Calculated properties

When a phosphorus substitutional on arsenic in Sc$_4$AsTe$_3$ (Cmmm, No. 65) (1 in every 4 substituted) is calculated with DFT-HSE06, the density of states within about 0.4 eV of the Fermi level is 0.420 states/eV per atom. When AgLa (Pnma, No. 62) is calculated with DFT-PBEsol, the density of states within about 0.4 eV of the Fermi level is 0.997 states/eV per atom. When SnMo$_3$S$_6$Se$_2$ (P3m1, No. 156) is calculated with DFT-HSE06, the density of states within about 0.4 eV of the Fermi level is 0.032 states/eV per atom. When NbMoNi2Al4 (P-4m2) is calculated with r²SCAN+SOC, the density of states within about 0.4 eV of the Fermi level is 0.818 states/eV per atom.